First-principles data

At the HSE level, LuTaS4 (C2/c) (+1% uniaxial strain parallel to [001]) shows a calculated smallest direct gap of 1.414 eV, an energy relative to the unstrained cell of 0.879 meV/atom and a uniaxial stress, positive in tension of 1.339 GPa.
According to GGA-PBEsol, CuSi2 (Fm-3m) (remark: without LO-TO splitting) has a top optical phonon of 239 cm⁻¹.
According to r²SCAN, K2HOCl (P2_1/m) (+2% uniaxial strain parallel to [001]) has a longest distance from Cl to its first shell of neighbours of 3.641 Å and a mean transverse strain of -0.513 %.
At the GGA-PBEsol level, Pt6CdAg3 (Pm) shows a volume of 15.6 Å³ per atom.
According to HSE, Ba2Te2SeS (P1) (-2.4% isotropic strain within the (001) plane) has a calculated smallest direct gap of 1.528 eV and a mean in-plane stress, positive in tension of -1.397 GPa.
According to r²SCAN+rVV10, ZnLaNi2As2 (P-3m1) (fixed MgLaNi2As2 cell) has a density of states within about 0.2 eV of the Fermi level of 0.627 states/eV per atom.
According to GGA-PBEsol, MnRhPtGa (F-43m) has a lowest optical phonon at the zone centre (negative if imaginary) of 136.6 cm⁻¹.
According to HSE06+D3(BJ), Hf6TeSe3 (Amm2) has an energy of formation of -1.04 eV per atom.
At the r²SCAN level, Cd2Zn3Se3Te2 (R3m) (-1% isotropic strain within the (11-20) plane) shows a lowest optical phonon at the zone centre (negative if imaginary) of 24.25 cm⁻¹.
According to HSE, CrSnO4 (Cmmm) has a largest spin moment on one atom of 1.817 μB.
At the PET-OMat-S (machine-learned potential) level, NbIrAgAl (F-43m) shows a shear modulus (Hill average) of 20.68 GPa, a Young's modulus (Hill average) of 59.78 GPa, an elastic constant C11 of 187.2 GPa, an elastic constant C12 of 178.3 GPa, an elastic constant C44 of 49.62 GPa and a Poisson's ratio (Hill average) of 0.445.
According to r²SCAN, Ti2Ta5Nb (I4/mmm) has a calculated band gap of 0.00 eV.
At the HLE17 level, AuCuF6 (R-3) (+4.5% shear, axes [0001] and [11-20]) (remark: doubtful: the gap is so narrow that the bands may be crossed or inverted) shows a calculated band gap of 0.14 eV.
According to HSE, ZrTiV4 (F-43m) has a volume of 15.3 Å³ per atom.
According to r²SCAN, Pd5Pb7 (I4mm) has a density of states within about 0.4 eV of the Fermi level of 0.441 states/eV per atom.
At the BEEF-vdW level, CuNiSn4 (R-3m) shows a density of states within about 0.2 eV of the Fermi level of 0.410 states/eV per atom.